{"compound": "La3NTe3", "space_group": "Pnma", "method": "DFT-r2SCAN", "E_form [eV per atom]": -1.9}